crystal	symmetry	case	method	remark	result	experiment
black As	-	[001] axis strained by +3%, remaining dimensions unchanged	LDA	-	density of states N(E) averaged over approximately EF ± 0.2 eV 0.068 states/eV per atom; energy relative to the unstrained structure 2.638 meV/atom; tension-positive uniaxial stress 1.351 GPa	-
HfTiSi4	Amm2, no. 38	-	PBEsol	-	first-shell Ti bond distance (max.) 2.770 Å	-
KMoIn2F6	Fm-3m, no. 225	-	HSE06@PBE	-	calculated bandgap energy 1.77 eV	-
FeSe	Cmme, no. 67	(001)-plane biaxial strain: +0.5%	rev-vdW-DF2	-	density of states N(E) averaged over approximately EF ± 0.4 eV 0.657 states/eV per atom; largest local spin magnetic moment μ_spin 1.384 μB; energy relative to the unstrained structure 0.296 meV/atom; mean in-plane stress σ∥ (positive = tensile) 0.542 GPa	-
211 MAX phase Ti2AlC	-	-	PBE	-	ΔEf -0.75 eV atom⁻¹	-
Pd	-	-	r2SCAN+rVV10	-	density of states N(E) averaged over approximately EF ± 0.2 eV 2.015 states/eV per atom; average electron speed at the Fermi level 2.975 10⁵ m/s; GH 45.55 GPa; Young's modulus (Voigt–Reuss–Hill average) 126.8 GPa; C11 228.1 GPa; C12 180.2 GPa	shear modulus 44.1 GPa (polycrystal, 293 K), Young's modulus 117 GPa (fcc), C11 227.1 GPa (fcc, 298 K), C12 176.1 GPa (fcc, 0 K)
SnPb3Se4	Cmmm, no. 65	(001)-plane biaxial strain: +1.5%	GFN1-xTB (tight binding)	-	energy relative to the unstrained structure 5.862 meV/atom; mean in-plane stress σ∥ (positive = tensile) 2.457 GPa	-
CaS3	Pmm2	-	LAK	-	average electron speed at the Fermi level 14.05 10⁵ m/s	-
Pt2Bi	P4/nmm	-	PET-OMAD-S (machine-learned potential)	-	cell volume per atom 19.2 A^3/atom	-
Sb2SSeTe	-	isolated sheet, in-plane εxx = εyy = +4.5%	MACE-MPA-0 (machine-learned potential)	without LO-TO splitting	maximum zone-center phonon frequency (no LO-TO splitting) 196 cm^-1	-
TiSn2S3Se3	P3m1, no. 156	-	HSE06	-	calculated bandgap energy 0.91 eV	-
MnVAs2	P-3m1, no. 164	-	PBEsol	-	ΔEf -0.36 eV atom⁻¹	-